First-principles data

- boron nitride (F-43m, no. 216), Mn_B, charge 0, spin 2, about D2d symmetry, nucleus: B with 4 N at 1.54 to 1.58 Å, 2.6 Å from the atom with the most spin, mean of 8 alike: r2SCAN on HSE06 geometries (remark: the ground state is unsure; the sign means little, as η is near 1) quadrupole coupling eQVzz/h of ¹¹B -0.25 MHz
- HfSiO4 (I41/amd), B on Si's site next to interstitial H, charge +1, spin 1/2, about C1 symmetry, nucleus: B with 4 O at 1.41 to 1.58 Å, part of the defect, 1.55 Å from the atom with the most spin: HSE06 quadrupole coupling eQVzz/h of ¹¹B -1.42 MHz, field-gradient asymmetry η 0.82, net spin on the atom (in its Voronoi cell) -0.014 electrons, net s spin on the atom (in its PAW sphere) -0.004 electrons, net p spin on the atom (in its PAW sphere) -0.014 electrons
- wurtzite AlN (P63mc), B on Al's site next to Sc on Al's site, charge -1, spin 1/2, about C1 symmetry, nucleus: B with 4 N at 1.55 to 1.72 Å, part of the defect, 3.14 Å from the atom with the most spin: HSE06 quadrupole coupling eQVzz/h of ¹¹B -1.00 MHz, field-gradient asymmetry η 0.46, net spin on the atom (in its Voronoi cell) 0.028 electrons, net s spin on the atom (in its PAW sphere) 0.011 electrons, net p spin on the atom (in its PAW sphere) 0.016 electrons
- magnesium oxide (Fm-3m, no. 225), B_Mg-Na_Mg complex, charge -1, spin 1/2, about Cs symmetry, nucleus: B with 3 O at 1.52 to 1.57 Å, 2 Mg at 2.53 Å and 1 Na at 2.56 Å, part of the defect and with the most spin: r2SCAN on HSE06 geometries quadrupole coupling eQVzz/h of ¹¹B -1.44 MHz, net spin on the atom (in its Voronoi cell) 0.640 electrons
- diamond (carbon), B_C-Mg_C complex, charge +1, spin 1, about C3v symmetry, nucleus: B with 3 C at 1.53 Å and 1 Mg at 1.87 Å, part of the defect, 3.26 Å from the atom with the most spin: r2SCAN on HSE06 geometries quadrupole coupling eQVzz/h of ¹¹B 4.74 MHz, net spin on the atom (in its Voronoi cell) -0.002 electrons